Formula & Symmetry & Theory & Result & experiment \\
\hline
CaAg2Te2 & P-3m1 & r2SCAN+rVV10 & shear modulus 16.2 GPa; tensile modulus 43.9 GPa; Poisson's ratio 0.35; mass per unit volume 6.28 g/cm3; bulk modulus B 49.5 GPa; elastic anisotropy (universal index) 0.34 & - \\
SrMgPd2Ga & I-4m2 & r2SCAN meta-GGA & R(450 nm) 51 %; R(550 nm) 66 %; R(633 nm) 75 %; R(650 nm) 76 % & - \\
HfPdSb & Pnma & r2SCAN meta-GGA & formation energy from the elements -0.6 eV/atom & - \\
Tl2MnSnF6 & R-3 & HSE06 hybrid DFT & magnitude of the largest Mn magnetic moment within atomic spheres 4.27 μB & - \\
K5AtCl4 & R-3m & r2SCAN+rVV10 & E_above_hull 16 meV per atom; mass per unit volume 2.74 g/cm3; formation energy E_f calculated with spin–orbit coupling (SOC) -2.089 eV/atom & - \\
C8H9N3O2 & P-1 & r2SCAN+rVV10 & N 2p orbital occupancy per atom 3.5; centre of gravity of the occupied N 2p states with respect to the top of the valence band -4.96 eV & - \\
Ta4Ni2N & Fd-3m & r2SCAN meta-GGA & mean atoms-in-molecules (AIM) basin volume for Ta 14.8 Å3; mean atoms-in-molecules (AIM) basin volume for Ni 13.6 Å3; mean atoms-in-molecules (AIM) basin volume for N 9.8 Å3 & - \\
CsIn(HPO4)2 & P-1 & r2SCAN meta-GGA & average volume per atom 13 Å3/atom & - \\
ScFeRuP2 & I-4m2 & r2SCAN meta-GGA & shear modulus 106 GPa; tensile modulus 270 GPa; Poisson's ratio 0.27; mass per unit volume 6.38 g/cm3; bulk modulus B 193 GPa; elastic anisotropy (universal index) 0.14 & - \\
MgZrCu & I4mm & r2SCAN meta-GGA & Fermi-level DOS projected onto Zr 4d orbitals (per eV per Zr atom) 1.37; Fermi-level DOS projected onto Cu 3d orbitals (per eV per Cu atom) 0.14 & - \\
paramontroseite VO2 & Pnma & r2SCAN+U & electron effective mass along the b axis 2.0 mₑ; m_e* along a 2.3 mₑ; electron effective mass along the c axis 19 mₑ & - \\
Sc2AlGe2 & Immm & r2SCAN meta-GGA & formation energy from the elements -0.7 eV/atom & - \\
CsAgTeS3 & P21/c & r2SCAN meta-GGA & electronic band gap at the r2SCAN level without SOC 2.10 eV & CsAgTeS3 (β-KAgTeS3 type): band gap = 2.4 eV \\
PbPu(AsO4)2 & C2/m & r2SCAN meta-GGA & CBM effective mass 5.10 mₑ & - \\
Ag2ZnAl2 & C2/c & r2SCAN meta-GGA & R(450 nm) 76 %; R(550 nm) 73 %; R(633 nm) 71 %; R(650 nm) 71 % & - \\
orthorhombic LaP5O14 & - & r2SCAN meta-GGA & computed direct gap E_g^dir 6.02 eV & - \\